- M'-type TaYO$_4$, -0.8% biaxial strain in the (001) plane: PBE CBM effective mass 1.83 m_0
- Mo$_2$InCsO$_8$ (P$\bar{3}$m1): PBEsol (remark: doubtful) CBM effective mass 2.96 m_0
- marcasite FeS2 (Pnnm), -1.5% biaxial strain in the (001) plane: LDA (remark: doubtful) CBM effective mass 1.42 m_0
- TiO$_2$ (Fd$\bar{3}$m): PBE CBM effective mass 0.94 m_0; vs lab value: TiO2 (anatase, I41/amd): electron mass = 1 m_e (single crystal)
- Ge$_4$SSe$_2$Te (Pm), +2% biaxial strain in the (001) plane: LDA+SOC CBM effective mass 0.23 m_0
- V$_3$MnLi$_2$O$_8$ (R3m), -1.5% uniaxial strain along [0001]: PBE (remark: doubtful: the gap is so narrow that the bands may be inverted) CBM effective mass 1.65 m_0
- TaScO$_4$ (P$\bar{4}$m2): BLYP (remark: doubtful) CBM effective mass 0.67 m_0
- Sc4In3N7 (R-3m), R-3m order with 43% unlike pairs: WC CBM effective mass 0.69 m_0
- NbTaLiNaO$_6$ (R3): revTPSS CBM effective mass 1.36 m_0
- YInN$_2$ (R3m): PBEsol CBM effective mass 0.14 m_0
- AlInMgO$_4$ (R3m), +2.4% uniaxial strain along [0001]: PBEsol CBM effective mass 0.30 m_0
- Sr$_3$NAs (Pnma): PW91 CBM effective mass 0.14 m_0
- ReMo$_2$TaS$_8$ (Pmm2): LDA CBM effective mass 0.61 m_0
- MoWS$_2$Se$_2$ (P$\bar{6}$m2): LDA CBM effective mass 0.62 m_0
- gamma-Si3N4 (Fd-3m): PBEsol CBM effective mass 0.38 m_0; vs lab value: Si3N4 (amorphous): electron mass = 0.5 m_e (film, approximate value)
- SnZn$_2$GeO$_6$ (R3): PBE CBM effective mass 0.18 m_0